Compound & Space group & System & Theory & Remark & Result \\
\hline
4H-SiC & P63mc, #186 & complex of a silicon vacancy and a vanadium dopant on a silicon site, 4H polytype, charge -2, spin 1/2, on the hexagonal site of Si and the quasi-cubic site of Si, about C1 symmetry, nucleus: Si with 4 C at 1.82 to 1.91 Å, 1.82 Å from the atom with the most spin & HSE06 hybrid DFT & the ground state is unsure; the isotropic part lacks core polarization & principal ²⁹Si hyperfine value (smallest in size) 27.3 MHz; principal ²⁹Si hyperfine value (middle in size) 28.1 MHz; principal ²⁹Si hyperfine value (largest in size) 30.0 MHz \\
bare (0001)-oriented Ru & - & band of the symmetric Ru-C stretch of CH3 bonded to three Ru (one mode per cell) at the reacting site before the step Me* → CH2* + H* (earlier: Me is adsorbed alone), in-plane cell area of 1.0 nm² & DFT (PBEsol) & - & mean length of the stretching bonds 2.238 Å \\
Ta & Im-3m, #229 & vacancy-trapped bromine, relative to the vacancy-free host, Br adjacent to 11 Ta, HBr as Br source and H2 as by-product & r2SCAN meta-GGA & not checked against measurements & solution energy (without zero-point energy) 2.57 eV; solution energy (with zero-point energy) 2.56 eV \\
Ir(C2H4)2(acac) adsorbed on the (111) facet of iridium precovered with 5.6 NH per square nanometre & - & 1.61 nm² cell, acac: acetylacetonate & rev-vdW-DF2 & the layer has a lower arrangement that the search missed; the search may have missed a lower arrangement of the layer & shortest bond from adsorbate Ir to surface Ir 2.78 Å; shortest bond from adsorbate C to surface Ir 2.21 Å; shortest bond from adsorbate O to surface Ir 2.06 Å; longest Ir-C bond length within the adsorbate 2.16 Å; longest C-C bond length within the adsorbate 1.52 Å; longest Ir-O bond length within the adsorbate 2.23 Å \\